Computed values

Ag on Si's site in diamond cubic Si (space group Fd-3m) (charge -2, spin 1/2, about C1 symmetry, nucleus: Si with 3 Si at 2.31 to 2.36 Å and 1 Ag at 2.40 Å, 3.79 Å from the atom with the most spin) was studied in DD-PBE0 on HSE06 geometries, where its integrated spin magnetization in the atom's Voronoi volume equals 0.134 electrons.